Computed values

As measured, MnBr2 (P-3m1) has a formation enthalpy of -92.6 kcal/mol. r2SCAN+U+rVV10 gives MnBr2 in P-3m1 an E$_{form}$ of -1.26 eV/atom.